Q: What does HSE give for selenium at the oxygen position in Y3Al5O12 garnet (remark: an unsure finite-size correction; the carriers may be the host's own; a charge may not be stable; the host's gap may be too narrow)?
A: The (6+/4+) transition level above the valence band is 0.49 eV and the (6+/4+) transition level below the conduction band is 5.79 eV.

Task: estimate the HSE06-D3(BJ)//r2SCAN+rVV10 result for the reaction Hf(acnac)2* + Cl* + Hacnac(g) → Hf(acnac)3* + HCl(g) (acnac = 4-iminopent-2-en-2-olate) at a top Hf atom (originally bonded to 4 O and 3 Cl) on chlorinated monoclinic HfO2(-111) surface at a Cl coverage of 9.2 nm⁻² (1.31 nm² surface cell) (remark: not checked against measurements; includes the strain of a crowded layer; may include a rearrangement of the surface).
Answer: ligand-uptake reaction energy 0.39 eV

Q: What does HSE give for Al on Mg's site next to Ti on Mg's site in MgO (Fm-3m) (charge +1, spin 1, about C2v symmetry, nucleus: O with 1 Al at 1.96 Å and 5 Mg at 2.10 to 2.25 Å, 4.59 Å from the atom with the most spin, mean of 2 alike)?
A: The principal component of A(¹⁷O) with the smallest absolute value is -0.26 MHz, the principal component of A(¹⁷O) with the second-largest magnitude is -0.28 MHz, the ¹⁷O principal hyperfine coupling constant (largest in magnitude) is -0.68 MHz and the core-polarisation term of the isotropic ¹⁷O HFCC is 0.01 MHz.

Q: What does r²SCAN give for an O atom (bonded to 3 In and 1 Zn; 3.06 Å from the defect) at an O vacancy (charge +2; the missing O was bonded to 2 In and 1 Ga; nearest metals In at 1.4 Å, In at 2.5 Å, Zn at 2.9 Å, Ga at 3.0 Å and Zn at 3.3 Å) in amorphous In-Ga-Zn-O (In:Ga:Zn = 5:1:3) (remark: such values missed their lab check; a learned potential made the glass; includes a lasting rearrangement of the glass)?
A: The ¹⁷O quadrupolar coupling constant C_Q is 1.64 MHz and the quadrupole asymmetry parameter η is 0.56.

Task: estimate the B3LYP-D4/C-PCM result for the second transition state in the aqueous cleavage of the Zn-O bond of Zn(OH)(H2O)2-OZn(OH)(H2O)2 (a cluster model of an oxide of In, Ga, Zn or Sn, such as IGZO or ITO) by HF2⁻ (3 further explicit waters, etchant at 1 mol/L, a path on which the metal first binds the new group; at this point: Zn-F forms).
Answer: Zn-O bond distance (bond to the leaving group) 1.959 Å, absolute value of the imaginary frequency 105 cm⁻¹, incipient Zn–F bond length 2.431 Å and angle between the forming bond and the leaving-group bond 87 deg

Q: What does DD-PBE0 on HSE06 geometries give for zinc at the silicon position in zinc-blende SiGe (F-43m, cubic) (an ordered alloy, charge 0, spin 1, about C3v symmetry, nucleus: Ge with 4 Si at 2.40 to 2.41 Å, 3.91 Å from the atom with the most spin, mean of 6 alike) (remark: probably depends on the cell's size; the isotropic part lacks core polarization)?
A: The a_iso(⁷³Ge) is -0.85 MHz and the ⁷³Ge axial hyperfine parameter b (defined by A∥ = a + 2b) is -0.80 MHz.

Q: What does RPBE give for Cu diffusion along the coincidence interface of Ru(0001) with Ta-terminated WC-type TaN(0001) (matched at 16:13 surface cells, rotated by 13.9°, TaN strained by 2.2% and 2.2%) (remark: the same calculation in r2SCAN missed its lab check; an idealized interface)?
A: The substitutional Cu energy relative to the most stable Cu site there is 0.00 eV.

Q: What does r²SCAN give for a Ga atom (bonded to 5 O at 1.85 to 2.06 Å) in amorphous In-Ga-Zn oxide (In:Ga:Zn = 1:4:1) (defect-free, quenched sample 7) (remark: such values missed their lab check; a learned potential made the glass)?
A: The quadrupole interaction constant C_Q of the ⁷¹Ga nucleus is -15.5 MHz and the quadrupole asymmetry parameter η is 0.49.

Task: estimate the LAK on r2SCAN geometries result for an H atom (neighbours Ga at 1.65 Å (which has 3 O), In at 1.95 Å (5 O); nearest O at 2.58 and 2.62 Å) at an O vacancy with one H 3.0 Å away (charge 0; as H on metal; the missing O was bonded to 2 In, 1 Ga and 1 Zn; the metals nearest to the vacant site are In at 1.9 Å, In at 2.0 Å, In at 2.6 Å, In at 2.9 Å and In at 3.4 Å) in amorphous In-Ga-Zn-O (In:Ga:Zn = 2:3:1) (remark: a learned potential made the glass; the structure isn't a minimum in HSE06; this form is never the stable one in HSE06).
Answer: s-projected atomic spin population (PAW sphere) 0.004 electrons

Task: estimate the TASK on r2SCAN geometries result for GaN:Al (P63mc, [Al] = 1.2×10²¹ cm⁻³, 2.78% of Ga sites) (neutral dopants arranged periodically, fixed undoped r2SCAN cell, without spin-orbit interaction) (remark: not checked against measurements).
Answer: change in VBM energy due to doping, with the host atom cores as reference -0.021 eV, Bloch spectral weight of the VB edge 99 %, atom-projected weight of Al at the valence band edge EV 0.2 %, energy shift of the bottom of the conduction band on doping, with the cores of the host atoms lined up 0.030 eV, Bloch character retained by the conduction band edge 100 % and atom-projected weight of Al at the conduction band edge EC 0.4 %

Q: What does rev-vdW-DF2//r2SCAN+rVV10 give for the reaction N2H4(g) → NH2* + NH2* (dissociative adsorption; NH2 goes to the Al adatom and NH2 to the Al rest atom) at an adatom and the nearest rest atom (bare Al and bare Al) on 2×2 Al adatom structure of clean AlN(0001) (1.00 nm² surface cell) (remark: not checked against measurements; an electron probably moves on adsorption; the surface has already gained unpaired spins)?
A: The E_ads before reaction (negative = bound) is -1.81 eV.

Task: estimate the PBE0-D3(BJ)//ωB97X-D3(BJ) result for the product complex of the gas-phase ligand exchange Co(tmeda)Cl2 + Zn(C2H5)2 → Co(tmeda)(C2H5)Cl + Zn(C2H5)Cl (quartet; tmeda: tetramethylethylenediamine) (remark: not checked against measurements).
Answer: enthalpy at 298 K with respect to the infinitely separated reactants -41.7 kJ mol⁻¹